Simulation summary

Task: estimate the r²SCAN+rVV10 result for orthorhombic HgNa2Sb2Sr (space group Pmc21).
Answer: electrons per atom (filled shells, Hg 5d) 9.9, band centre from the valence band top (filled shells, Hg 5d) -7.42 eV, electrons per atom (filled shells, Sb 5s) 1.8, band centre from the valence band top (filled shells, Sb 5s) -8.96 eV, electrons per atom (filled shells, Sb 5p) 4.6 and band centre from the valence band top (filled shells, Sb 5p) -1.79 eV

Task: estimate the r2SCAN result for Sc2RhAl3 (space group R-3m).
Answer: electrons per atom (filled shells, Sc 3d) 1.8, band centre from the Fermi level (filled shells, Sc 3d) -1.69 eV, electrons per atom (filled shells, Rh 4d) 8.5, band centre from the Fermi level (filled shells, Rh 4d) -2.81 eV, electrons per atom (filled shells, Al 3p) 2.5 and band centre from the Fermi level (filled shells, Al 3p) -3.20 eV

Task: estimate the r²SCAN+rVV10 result for monoclinic CuSnTe3Y (space group P21/m).
Answer: electrons per atom (filled shells, Y 4d) 2.0, electrons per atom (filled shells, Cu 3d) 9.8, band centre from the valence band top (filled shells, Cu 3d) -2.29 eV, electrons per atom (filled shells, Sn 5s) 1.9, band centre from the valence band top (filled shells, Sn 5s) -6.25 eV and electrons per atom (filled shells, Sn 5p) 1.8

Task: estimate the r²SCAN+rVV10 result for orthorhombic C5H10ClN3 (space group P212121).
Answer: electrons per atom (filled shells, C 2p) 2.9, band centre from the valence band top (filled shells, C 2p) -4.65 eV, electrons per atom (filled shells, H 1s) 0.6, band centre from the valence band top (filled shells, H 1s) -5.79 eV, electrons per atom (filled shells, N 2p) 3.5 and band centre from the valence band top (filled shells, N 2p) -5.32 eV

Q: What does r2SCAN give for orthorhombic CaO6Ru2 (space group Pnma)?
A: The electrons per atom (filled shells, Ru 4d) is 5.6, the band centre from the valence band top (filled shells, Ru 4d) is -4.58 eV, the electrons per atom (filled shells, O 2p) is 4.9 and the band centre from the valence band top (filled shells, O 2p) is -3.77 eV.

Task: estimate the r2SCAN result for tetragonal ordered Ba0.4Sr0.1Ca0.5 (space group P4/mmm).
Answer: electrons per atom (filled shells, Ba 5p) 6.0 and band centre from the Fermi level (filled shells, Ba 5p) -14.43 eV

Q: What does r2SCAN give for Zr2Ru5B2Sb (space group P4/mbm)?
A: The electrons per atom (filled shells, Sb 5s) is 1.4, the band centre from the Fermi level (filled shells, Sb 5s) is -11.04 eV, the electrons per atom (filled shells, Sb 5p) is 3.2 and the band centre from the Fermi level (filled shells, Sb 5p) is -4.83 eV.

Task: estimate the r2SCAN result for LaHo2TaO7 (space group Cmcm).
Answer: electrons per atom (filled shells, La 5d) 1.1, band centre from the valence band top (filled shells, La 5d) -2.21 eV, electrons per atom (filled shells, La 4f) 0.2, band centre from the valence band top (filled shells, La 4f) -1.10 eV, electrons per atom (filled shells, Ho 5d) 1.2 and band centre from the valence band top (filled shells, Ho 5d) -2.43 eV

Task: estimate the r2SCAN result for monoclinic I2NiO6 (space group P21).
Answer: electrons per atom (filled shells, Ni 3d) 8.2, band centre from the valence band top (filled shells, Ni 3d) -1.32 eV, electrons per atom (filled shells, I 5p) 2.2, band centre from the valence band top (filled shells, I 5p) -5.75 eV, electrons per atom (filled shells, O 2p) 4.9 and band centre from the valence band top (filled shells, O 2p) -3.22 eV

Task: estimate the r²SCAN+rVV10 result for trigonal IMgTeTl (space group P3m1).
Answer: electrons per atom (filled shells, Tl 6s) 2.0, band centre from the valence band top (filled shells, Tl 6s) -4.56 eV, electrons per atom (filled shells, Tl 6p) 1.0, electrons per atom (filled shells, Te 5s) 1.8, band centre from the valence band top (filled shells, Te 5s) -10.30 eV and electrons per atom (filled shells, Te 5p) 5.1

Q: What does r²SCAN+U give for orthorhombic GaO3V (space group Pnma)?
A: The electrons per atom (filled shells, Ga 4s) is 0.5, the band centre from the valence band top (filled shells, Ga 4s) is -7.63 eV, the electrons per atom (filled shells, Ga 4p) is 0.7, the band centre from the valence band top (filled shells, Ga 4p) is -5.69 eV, the electrons per atom (filled shells, V 3d) is 3.1 and the band centre from the valence band top (filled shells, V 3d) is -2.28 eV.

Task: estimate the r²SCAN+rVV10 result for monoclinic C14H17NO5 (space group P21).
Answer: electrons per atom (filled shells, N 2p) 1.9 and band centre from the valence band top (filled shells, N 2p) -7.92 eV

Q: What does r2SCAN give for orthorhombic Au3Cu2Ga (space group Cmmm)?
A: The electrons per atom (filled shells, Cu 3d) is 9.8, the band centre from the Fermi level (filled shells, Cu 3d) is -2.57 eV, the electrons per atom (filled shells, Au 5d) is 9.7, the band centre from the Fermi level (filled shells, Au 5d) is -5.04 eV, the electrons per atom (filled shells, Ga 4s) is 1.3 and the band centre from the Fermi level (filled shells, Ga 4s) is -7.05 eV.

Q: What does r2SCAN give for tetragonal CoGe2IrSr (space group I-4m2)?
A: The electrons per atom (filled shells, Co 3d) is 8.0, the band centre from the Fermi level (filled shells, Co 3d) is -1.69 eV, the electrons per atom (filled shells, Ir 5d) is 8.2, the band centre from the Fermi level (filled shells, Ir 5d) is -3.31 eV, the electrons per atom (filled shells, Ge 4s) is 1.5 and the band centre from the Fermi level (filled shells, Ge 4s) is -9.22 eV.

Q: What does r2SCAN give for tetragonal Ga3GeRhY (space group I4mm)?
A: The electrons per atom (filled shells, Y 4d) is 2.2, the band centre from the Fermi level (filled shells, Y 4d) is -2.95 eV, the electrons per atom (filled shells, Rh 4d) is 8.4, the band centre from the Fermi level (filled shells, Rh 4d) is -3.17 eV, the electrons per atom (filled shells, Ga 4s) is 1.1 and the band centre from the Fermi level (filled shells, Ga 4s) is -6.78 eV.

Q: What does r²SCAN+U+rVV10 give for trigonal Cl6CoK2Li (space group P-3m1)?
A: The electrons per atom (filled shells, K 3p) is 6.0, the band centre from the valence band top (filled shells, K 3p) is -11.68 eV, the electrons per atom (filled shells, Co 3d) is 7.4, the band centre from the valence band top (filled shells, Co 3d) is -2.07 eV, the electrons per atom (filled shells, Cl 3p) is 5.6 and the band centre from the valence band top (filled shells, Cl 3p) is -1.73 eV.

Q: What does r2SCAN give for Bi6MgO8(SO4)2 (space group C2)?
A: The electrons per atom (filled shells, O 2p) is 5.0 and the band centre from the valence band top (filled shells, O 2p) is -2.78 eV.

Q: What does r2SCAN give for Hf4NiAs (space group I422)?
A: The electrons per atom (filled shells, Hf 5d) is 3.1, the band centre from the Fermi level (filled shells, Hf 5d) is -1.82 eV, the electrons per atom (filled shells, Ni 3d) is 8.8, the band centre from the Fermi level (filled shells, Ni 3d) is -2.22 eV, the electrons per atom (filled shells, As 4s) is 1.4 and the band centre from the Fermi level (filled shells, As 4s) is -12.34 eV.

Q: What does r2SCAN give for monoclinic Dy3O3Sb (space group C2/m)?
A: The electrons per atom (filled shells, O 2p) is 4.9 and the band centre from the valence band top (filled shells, O 2p) is -5.61 eV.

Q: What does r2SCAN give for monoclinic CCsN5 (space group P21/c)?
A: The electrons per atom (filled shells, Cs 5p) is 6.0, the band centre from the valence band top (filled shells, Cs 5p) is -6.42 eV, the electrons per atom (filled shells, C 2p) is 2.1, the band centre from the valence band top (filled shells, C 2p) is -5.70 eV, the electrons per atom (filled shells, N 2p) is 3.3 and the band centre from the valence band top (filled shells, N 2p) is -3.70 eV.

Q: What does r2SCAN give for hexagonal MgPrPt (space group P-62m)?
A: The electrons per atom (filled shells, Pr 5d) is 2.4, the band centre from the Fermi level (filled shells, Pr 5d) is -2.39 eV, the electrons per atom (filled shells, Pt 5d) is 9.2 and the band centre from the Fermi level (filled shells, Pt 5d) is -3.42 eV.

Task: estimate the r2SCAN result for tetragonal CeFeGe3 (space group I4mm).
Answer: electrons per atom (filled shells, Ge 4s) 1.4, band centre from the Fermi level (filled shells, Ge 4s) -8.52 eV, electrons per atom (filled shells, Ge 4p) 2.6 and band centre from the Fermi level (filled shells, Ge 4p) -3.20 eV

Q: What does r²SCAN+rVV10 give for rhombohedral As3Bi (space group R-3m)?
A: The electrons per atom (filled shells, Bi 6s) is 1.9, the band centre from the Fermi level (filled shells, Bi 6s) is -11.22 eV, the electrons per atom (filled shells, Bi 6p) is 2.7, the band centre from the Fermi level (filled shells, Bi 6p) is -3.80 eV, the electrons per atom (filled shells, As 4s) is 1.8 and the band centre from the Fermi level (filled shells, As 4s) is -11.15 eV.

Q: What does r2SCAN give for orthorhombic As2AuSn3 (space group Immm)?
A: The electrons per atom (filled shells, Au 5d) is 9.6, the band centre from the Fermi level (filled shells, Au 5d) is -4.77 eV, the electrons per atom (filled shells, Sn 5s) is 1.6, the band centre from the Fermi level (filled shells, Sn 5s) is -6.68 eV, the electrons per atom (filled shells, Sn 5p) is 2.3 and the band centre from the Fermi level (filled shells, Sn 5p) is -3.69 eV.